Computed values

According to r2SCAN+rVV10, polar orthorhombic (Pca21) Hf0.5Zr0.5O2 with Mo on 12.5% of the cation sites and compensating vacancies on 6.25% of the cation sites (stress-free, one quasi-random Zr14Hf12Mo4O64 cell) has an average dynamical charge of Mo, Born (transverse) of 6.71 e, an average dynamical charge of Hf, Born (transverse) of 5.36 e, an average dynamical charge of Zr, Born (transverse) of 5.43 e and an average dynamical charge of O, Born (transverse) of -2.61 e.